Simulation summary

With HSE06, we obtain for an As_P center in GaKPH in #156 (doped with 16.7% arsenic) a lattice constant a of 3.948 Å, a lattice constant c of 6.051 Å, a mean distance from the doped site to its 3 nearest neighbours of 2.476 Å and a change in volume per atom of 1.121 %.
Calculations on ZnZr₃N in #63 with r²SCAN yield a lattice constant a of 3.353 Å, a lattice constant b of 11.48 Å and a lattice constant c of 8.887 Å.
Calculations on a Ge_P center (site 1 of 3) in Al₃Ga₄P₃Sb₄ in #8 (site fraction 1/9) with r²SCAN yield a lattice constant a of 7.158 Å, a lattice constant b of 4.136 Å, a lattice constant c of 24.05 Å, a mean distance from the doped site to its 4 nearest neighbours of 2.476 Å and a change in volume per atom of 0.254 %.
Calculations on Nb substituting for Si in high-pressure clinoenstatite (MgSiO3) in C2/c (1 in 8) with HSE06 yield a lattice constant a of 9.546 Å, a lattice constant b of 8.892 Å, a lattice constant c of 5.087 Å, a mean distance from the doped site to its 4 nearest neighbours of 1.925 Å and a change in volume per atom of 3.184 %.
Calculations on PdPt₂Ge₄ in #166 with r²SCAN yield a lattice constant a of 3.987 Å, a lattice constant c of 26.82 Å, a density of 10.62 g/cm³, a mean distance to the nearest neighbour of 2.558 Å and a shortest distance between two atoms of 2.487 Å.
With r²SCAN, we obtain for a Pb_Ge center in γ-magnesium orthogermanate (site fraction 1/8) a lattice constant a of 8.312 Å, a mean distance from the doped site to its 4 nearest neighbours of 2.047 Å and a change in volume per atom of 2.354 %.
With r²SCAN, we obtain for Au substituting for Ir in A15 Ti3Ir in Pm-3n (1 in 8) a lattice constant a of 5.011 Å, a mean distance from the doped site to its 12 nearest neighbours of 2.844 Å and a change in volume per atom of 0.692 %.
Calculations on InTi₄GeC₂ in #187 with r²SCAN yield a lattice constant a of 3.110 Å, a lattice constant c of 13.52 Å, a density of 5.908 g/cm³, a mean distance to the nearest neighbour of 2.308 Å and a shortest distance between two atoms of 2.110 Å.